Formula  Space group  Theory  Result
RbBe2MoF8  #148  r2SCAN+U  hole effective mass in the ab plane 34 m_0
Hg3GeS2F6  #164  r2SCAN+rVV10  hole effective mass in the ab plane 5.3 m_0; hole effective mass along the c axis 1.6 m_0
Tl6CdF8  #148  r2SCAN meta-GGA  hole effective mass in the ab plane 1.9 m_0; hole effective mass along the c axis 2.3 m_0
SrCaMgSbAs  #36  r2SCAN+rVV10  hole effective mass along the c axis 0.19 m_0; hole eff. mass (b direction) 0.59 m_0; hole mass along the a-axis 1.1 m_0
C6H22B10Ge2  #13  r2SCAN+rVV10  hole eff. mass (b direction) 2.9 m_0; effective mass of holes at 10° to the ab-plane normal 7.4 m_0; valence-band hole effective mass at an angle of 10° to a 12 m_0
Tl2CeBr6  #148  r2SCAN+rVV10  hole effective mass in the ab plane 2.8 m_0; hole effective mass along the c axis 10 m_0
Dy4Si3S12  #14  r2SCAN meta-GGA  hole eff. mass (b direction) 1.7 m_0; hole mass along the a-axis 3.6 m_0; effective hole mass along the ab-plane normal 22 m_0
SiSb  #12  r2SCAN+rVV10  hole mass along the a-axis 0.24 m_0; hole eff. mass (b direction) 0.40 m_0; effective hole mass along the ab-plane normal 4.5 m_0